formula, space group, system, method, remark, ionization energy [eV]
Ge2N2O, Cmc21, "(010) surface, 5.8 Å film", WC, -, 6.34
ditantalum pentoxide(110) slab, Cmmm, 7.4 Å slab, optB88-vdW, -, 6.93
CdZn4Se5, R3m, "(11-20) surface, 6.1 Å film", DFT-PBEsol, -, 5.67
CaPbTe₂(112̄0) slab, R3̄m, 9.0 Å slab, DFT-PBEsol, -, 4.72
ordered Mg₀.₂Zn₀.₈O(100) slab, I4̄, 10.8 Å slab, DFT-PBE, -, 5.76
Pt₃SeS₅, R3, "2D slab, number of layers: 2", PBE+D3(BJ), doubtful, 5.60
BaTeO3, P21/m, "(001) surface, 6.8 Å film", HSE06@PBE, -, 6.19
ThOS, P4/nmm, "(100) surface, 7.9 Å film", DFT-r2SCAN, -, 5.18
ordered InSe₀.₅S₀.₅, -, "Sb at the Se position in a sheet, sublattice concentration 1/8", DFT-PBEsol, doubtful, 5.75
Sb₂STe₂, R3m, "2D slab, number of layers: 2", DFT (LDA), doubtful, 4.51
PbSnSeTe(112̄0) slab, R3m, 6.6 Å slab, HSE06@PBE, -, 4.60
Ga₅AlN₆(101̄0) slab, P31m, 14.3 Å slab, DFT-PBEsol, -, 5.99
ordered In₀.₅Ga₀.₅P(112̄0) slab, P3m1, 4.0 Å slab, HSE06@PBE, -, 6.13
ordered In₀.₅Sc₀.₅N(010) slab, Cm, 8.9 Å slab, DFT-PBEsol, -, 4.55
ordered Si₁.₅Ge₀.₅C(100) slab, Imm2, 6.4 Å slab, DFT-PBEsol, -, 5.15
Al₄P₂AsSb(010) slab, Cm, 6.1 Å slab, DFT-PBE, -, 5.26